First-principles data

- freestanding (110)-oriented film of rocksalt MgO (Fm-3m, 10 cation layers thick), 2×2 cell, with 3 H2O taken up on each face per 50 Å² cell: r2SCAN+rVV10 (remark: not checked against measurements; sensitive to the arrangement of H) mean bond length of O bound to 4 cations (at the face with the lower vacuum level) 1.95 Å, mean Bader charge of O bound to 4 cations (at the face with the lower vacuum level) -1.62 e, mean bond length of OH bound to 2 cations (at the face with the lower vacuum level) 1.98 Å, mean Bader charge of OH bound to 2 cations (at the face with the lower vacuum level) -0.83 e, mean bond length of OH bound to 3 cations (at the face with the lower vacuum level) 2.04 Å, mean Bader charge of OH bound to 3 cations (at the face with the lower vacuum level) -0.86 e
- InGaZnO$_{4}$ (R3m) with [Nb_Ga] = 7.7×10²⁰ cm⁻³ (6.25% of all Ga sites), crystal with Ga and Zn in separate layers, periodic array of neutral dopants, at the undoped r2SCAN lattice, site symmetry m, no spin-orbit coupling: LAK on r2SCAN geometries (remark: not checked against measurements; another form is close in energy, and other methods may prefer it) dopant scattering potential for electrons (rms matrix element times cell volume, between states 0.60 Å⁻¹ apart and 1.09 eV from the band edge) 45 eV Å³
- NHN on Cu(111): rev-vdW-DF2 shortest bond from adsorbate N to surface Cu 1.93 Å, N-N bond length within the adsorbate 1.23 Å, N-H bond length within the adsorbate 1.05 Å
- zinc blende AlN with Er on 25% of the cation sites, stress-free, one quasi-random Al36Er12N48 cell: GGA-PBEsol (remark: not checked against measurements) energy relative to the wurtzite phase 104.1 meV per formula unit
- methylated amorphous SiO2 (a model of SiOCH), with 2.8 Si-CH3 and 1.4 OH per nm², PCl3 adsorbed, 1.45 nm² cell: HSE06-D3(BJ)//r2SCAN+rVV10 (remark: not checked against measurements; one patch of a glass that a learned potential made; the slab may have a lower form) molecular adsorption energy (negative if bound) -0.65 eV
- amorphous gallium zinc oxide with an atomic Ga:Zn ratio of 5:1, Ga atom (with a share of the trapped electrons; neighbours O at 1.81, 1.84, 1.85 and 1.85 Å; nearest metal Ga at 2.80 Å; 2.34 Å from the defect) at an O vacancy (charge 0; the missing O was bonded to 2 Ga and 2 Zn; nearest metals Zn at 1.6 Å, Ga at 1.6 Å, Zn at 2.2 Å, Ga at 2.3 Å and Ga at 3.2 Å): r²SCAN (remark: such values missed their lab check; a learned potential made the glass) quadrupole coupling C_Q of ⁷¹Ga 28.1 MHz, field-gradient asymmetry η 0.46
- gas-phase dissociative electron attachment e⁻ + GeH(OMe)2 → Ge(OMe)2 + H⁻: CCSD(T)//ωB97X-D3(BJ) (remark: not checked against measurements) thermochemical threshold energy at 0 K 0.34 eV
- near-interface O dangling-bond defect (O bonded to two Al) with additional H in a-Al$_{2}$O$_{3}$/monolayer MoS$_{2}$, 2.0 Å into the amorphous Al2O3 from interface 2: r2SCAN+rVV10 (remark: one site in one model; a lower structure may be missing; a lower state of another sort isn't counted; not checked against measurements) binding energy (positive if bound) relative to interstitial H 6.5 Å into the amorphous Al2O3 (Fermi level at the VBM of monolayer MoS2) 1.16 eV, binding energy (positive if bound) relative to interstitial H 6.5 Å into the amorphous Al2O3 (Fermi level at mid-gap of monolayer MoS2) 1.49 eV, binding energy (positive if bound) relative to interstitial H 6.5 Å into the amorphous Al2O3 (Fermi level at the CBM of monolayer MoS2) 1.49 eV
- InGaZnO$_{4}$ (amorphous, low density, 4.75 g/cm³), Ga atom (bonded to 4 O; 2.67 Å from the defect) at an O vacancy holding one H (charge +1; as H on metal; the missing O was bonded to 1 In and 2 Ga; nearest metals In at 2.0 Å, Ga at 2.7 Å, Ga at 2.9 Å, Zn at 3.2 Å and Zn at 3.3 Å): r²SCAN (remark: not checked against measurements; a learned potential made the glass; includes a lasting rearrangement of the glass; without the cell's charged background, about 0.2 eV higher per unit of positive charge; with the core hole its sign may differ) initial-state Ga 1s binding-energy shift (relative to its element's mean in the defect-free film) 0.28 eV, initial-state Ga 1s binding-energy shift (relative to the same atom without the defect) 0.23 eV
- reaction Mo(C6H6)(CO)3(g) + O3(g) → Mo(s) + C6H6(g) + 3 CO2(g): r2SCAN+rVV10//rev-vdW-DF2 (remark: this method missed its lab check, putting depositions too far uphill) electronic reaction energy -9.03 eV, reaction free energy with each gas at 1 bar (200 °C) -10.10 eV, reaction free energy with each gas at 1 bar (300 °C) -10.33 eV, reaction free energy with each gas at 1 bar (400 °C) -10.56 eV
- Ti(HCl)(NH)Cl$_{3}$ on N/Ti-terminated TiN(100): r2SCAN+rVV10//rev-vdW-DF2 (remark: the same calculation in rev-vdW-DF2 missed its lab check) formation energy (against Ti(s), HCl(g), NH3(g) and H2(g)) -8.51 eV
- solid Ti(dme)Cl4, molecular crystal, space group I-42d, 4 formula units per primitive cell: r2SCAN+rVV10//rev-vdW-DF2 (remark: the same calculation in rev-vdW-DF2 missed its lab check on differences between like compounds) static sublimation energy (no vibrations) 124.5 kJ/mol, sublimation enthalpy at 298 K (estimated as the static energy minus 2RT) 119.5 kJ/mol
- single gas-phase pair of neutral Cs and La atoms, lowest electronic state found, relative to the separate atoms: scalar-relativistic PBE0 (remark: not checked against measurements) interaction energy (0.8 Å apart) 803.3 eV, interaction energy (0.9 Å apart) 518.2 eV, interaction energy (1 Å apart) 346.4 eV, interaction energy (1.1 Å apart) 241.0 eV, interaction energy (1.2 Å apart) 172.0 eV, interaction energy (1.3 Å apart) 124.4 eV
- antipolar orthorhombic Pbca HfO$_{2}$ with cation fractions of 6.25% lutetium and 6.25% niobium, stress-free, one quasi-random Hf28Lu2Nb2O64 cell: GGA-PBEsol (remark: not checked against measurements) shortest edge of the pseudocubic cell 4.994 Å, middle edge of the pseudocubic cell 5.051 Å, longest edge of the pseudocubic cell 5.219 Å
- Si(100)-(2×1), with one H on each dimer atom, band of the symmetric C-H stretch of CH3 bonded to C (3 modes per cell) at the reacting site after the step Si-H* + Hf(NEtMe)4 → Si-Hf(NEtMe)3* + HNEtMe, 1.2 nm² cell: r2SCAN+rVV10 (remark: the product may have lower forms) harmonic wavenumber (intensity-weighted mean) 3011 cm-1, anharmonic wavenumber (Morse estimate) 2882 cm-1, harmonic wavenumber with D in place of H 2163 cm-1
- β-Si3N4(0001) with 6.0 F and 6.0 NH per nm², etch step (*N)2SiF2 + HF(g) → (*N)SiF3 + *NH (HF breaking the Si-N back bond; once the site has reacted with 1 HF; the site also has a dative bond to *NH2), 1.50 nm² cell: HSE06-D3(BJ)//r2SCAN+rVV10 with a ωB97M-V cluster correction (remark: r2SCAN+rVV10 missed its lab check on barriers; other bonds change too) reverse barrier 2.30 eV
- gas-phase reaction RhCp(CO)(PF3) → RhCp(CO) + PF3: CCSD(T)//PBE0-D3(BJ) (remark: not checked against measurements; a ground state's spin is unsure) bond dissociation enthalpy at 298 K 240.4 kJ/mol
- HfO$_{2}$:Ca (3.12 cat%) in the monoclinic P21/c phase with compensating V_O on 1.56% of sites, stress-free, one quasi-random Hf31CaO63 cell: GGA-PBEsol mean static permittivity (at fixed strain) 18.0, lowest principal static permittivity (at fixed strain) 15.0, middle principal static permittivity (at fixed strain) 18.8, highest principal static permittivity (at fixed strain) 20.3
- fluorinated silicate glass (SiOF) containing 7 at.% F (Si$_{36}$F$_{8}$O$_{68}$ cell), one Ne atom, at one cell's bottleneck, centred 2.44 Å from the nearest atom of the undisturbed glass, closest contact Ne to F 2.61 Å, at the transition state: r2SCAN+rVV10 (remark: the glass is a bond-switching model; the top is approximate, as no saddle converged) Bader charge of Ne -0.02 e, largest displacement of an atom of the glass 0.17 Å, strain energy of the glass 0.02 eV
- gas-phase reaction Sb(NEt2)3 + H2O → Sb(NEt2)2(OH) + HNEt2: CCSD(T)//PBE0-D3(BJ) (remark: not checked against measurements) reaction enthalpy at 298 K -23.4 kJ/mol
- aqueous cleavage of the Si-H bond of Si(SiH3)(NH2)(OH)-H (a cluster model of silicon with nitrogen) by F⁻, 3 further explicit waters, etchant at 1 mol/L, associative path: PBE0-D3(BJ)/SMD//B3LYP-D4 (remark: this method missed its lab check; the change with temperature is unreliable) log10 of the Eyring rate per bond in s⁻¹ (80 °C, 1 mol/L of etchant) 0.9
- amorphous HfO$_{2}$/amorphous Al$_{2}$O$_{3}$ heterostructure, O atom (bonded to 3 Hf at 2.05 to 2.14 Å; 5.8 Å into the amorphous HfO2 from the interface) in a stack: HSE06 ΔSCF (remark: atoms' shifts narrowly missed their lab check; one small model of the interface) core-level O 1s binding-energy shift (relative to the mean line inside the amorphous HfO2) -0.36 eV
- gas-phase reaction Ti(NEt2)4 → TiH(NEt2)3 + EtN=CHMe: PBE0-D3(BJ) (remark: not checked against measurements) activation enthalpy at 298 K (one step) 190.9 kJ/mol, activation entropy at 298 K and 1 bar (one step) -30 J/(mol K)
- gas-phase reaction Rh(EtCp)(C2H4)2 → Rh(EtCp)(C2H4) + C2H4: r2SCAN-D4//PBE0-D3(BJ) (remark: not checked against measurements) bond dissociation enthalpy at 298 K 177.7 kJ/mol
- reaction AlH3(N(CH3)3)* → AlH3* + N(CH3)3* on Al/Ni-terminated NiAl(110) precovered with 1.2 acac per nm², 1.64 nm² cell, acac: acetylacetonate: harmonic transition-state theory on optB88-vdW//rev-vdW-DF2 (remark: the same calculation in rev-vdW-DF2 missed its lab check on clean surfaces' barriers; only an estimate, as no saddle converged; may be too fast, as any rise to the separated fragments isn't counted) log10 of the forward rate constant in s⁻¹ (200 °C) 6.2, log10 of the forward rate constant in s⁻¹ (300 °C) 7.5, log10 of the forward rate constant in s⁻¹ (400 °C) 8.4, log10 of the reaction probability per collision from the gas (300 °C, if the layer doesn't block it) 0.0
- the Al vacancy on Al/Ru-terminated Os2Al3-type Ru2Al3(112), ideal cut, lowest-energy termination: r2SCAN + transition-state theory with r2SCAN vibrations (remark: this method missed its lab check on pure metals' adatoms; this ideal face wouldn't be stable in equilibrium; uses lower magnetic states in which it wasn't relaxed) log10 of the defect's own diffusion coefficient in cm²/s at 300 °C (across [-110]) -18.2, log10 of the surface mass-transport diffusivity δD in cm³/s at 100 °C (across [-110], stoichiometric crystal) -50.7, log10 of the surface mass-transport diffusivity δD in cm³/s at 300 °C (across [-110], stoichiometric crystal) -35.9, log10 of the surface mass-transport diffusivity δD in cm³/s at 400 °C (across [-110], stoichiometric crystal) -31.8
- gaseous ScCp⁺, cation of: (cyclopentadienyl)scandium: ωB97M-V//ωB97X-D3(BJ) ground-state spin multiplicity 2
- gas-phase reaction Si(nPr)(OMe)3 + NH3 → Si(nPr)(NH2)(OMe)2 + MeOH: r2SCAN-D4//PBE0-D3(BJ) (remark: not checked against measurements) reaction enthalpy at 298 K 49.3 kJ/mol
- H$_{3}$O⁺-mediated Si–C bond hydrolysis in Si(OSiH$_{3}$)(OH)$_{2}$–CH$_{3}$ (low-k SiCOH cluster model) in aqueous solution, 3 further explicit waters, etchant at 1 mol/L, dissociative path: r2SCAN-D4/SMD//B3LYP-D4 (remark: this method missed its lab check; no saddle was found, so a constrained structure stands in for it; in ωB97M-V/SMD it lies below a neighboring minimum, so is no barrier from that side; probably too high, as the hydronium must stay beside the bond) Gibbs energy of the second transition state relative to the separated reactants (Si-O forms and H transfer, 25 °C) 147.3 kJ/mol
- amorphous form of In$_{2}$O$_{3}$, O atom (bonded to 3 In at 2.03 to 2.18 Å), defect-free, quenched sample 2: HSE06 on r2SCAN geometries (remark: such values missed their lab check; a learned potential made the glass) quadrupole coupling C_Q of ¹⁷O 6.31 MHz
- Cl-terminated Si$_{0.5}$Ge$_{0.5}$(100)-(2×1) (one Cl per dimer atom), Si2H6 adsorbed, 1.22 nm² cell: HSE06-D3(BJ)//r2SCAN+rVV10 (remark: not checked against measurements; a lower, reacted state exists; one random arrangement of the alloy) molecular adsorption energy (negative if bound) -0.31 eV
- gas-phase reaction Ru(iPr-amd)2 + H2O → Ru(OH)(iPr-amd) + HiPr-amd, iPr-amd: N,N'-diisopropylacetamidinato: r2SCAN-D4//PBE0-D3(BJ) (remark: not checked against measurements) reaction enthalpy at 298 K 101.3 kJ/mol